| Compound | Symmetry | Case | Theory | Result |
|---|---|---|---|---|
| Li4YAl8 | I4/mmm, No. 139 | - | GGA-PBE | formation energy -0.19 eV/atom |
| ThNi4Pt | Cmmm, No. 65 | - | r2SCAN meta-GGA | volume 14.6 Å³/atom |
| CdPtSn2O6 | Cmmm, No. 65 | - | HSE06 hybrid DFT | magnetic moment 0.00 μB/atom |
| KCuSe | P4/nmm, No. 129 | - | r2SCAN meta-GGA | density 4.41 g/cm³; energy above competing phases 95 meV/atom; cohesive energy 3.15 eV/atom |
| Rh2CuIn | P4/mmm, No. 123 | NM calculation | r2SCAN meta-GGA | formation energy -0.19 eV/atom |
| SrLaCr2O6 | P1, No. 1 | - | r2SCAN+U | magnetic moment 0.00 μB/atom |
| LiGaGe2Se6 | Cc | - | GGA-PBE | magnetic moment 0.00 μB/atom |
| MnRhSb | F-43m | - | r2SCAN meta-GGA | formation energy -0.46 eV/atom |
| Hf9Re4Be | P63/mmc | - | r2SCAN meta-GGA | formation energy -0.31 eV/atom |
| Rb2NaInF6 | P-3m1, No. 164 | - | PBE0 | magnetic moment 0.00 μB/atom |
| NiMnSe2 | Pmma, No. 51 | - | r2SCAN+rVV10 | density 6.38 g/cm³; cohesive energy 4.06 eV/atom |
| Ir3Si2 | P-3m1 | - | r2SCAN meta-GGA | calculated band gap 0.00 eV |
| La2Rh3Zn14 | R-3m, No. 166 | - | r2SCAN meta-GGA | volume 16.3 Å³/atom |
| P2O2F4 | P2_1, No. 4 | - | r2SCAN+D4 | density 2.35 g/cm³; energy above competing phases 48 meV/atom |
| Ti2VO5 | Cmcm, No. 63 | - | r2SCAN+U | largest atomic moment 1.80 μB; magnetisation 0.38 T; size of the spin polarisation at Fermi level 100 %; lead of parallel spins over the best other order 26 meV per magnetic atom |
| SrAu2SnS4 | I222, No. 23 | - | vdW-DF-cx | volume 24.5 Å³/atom |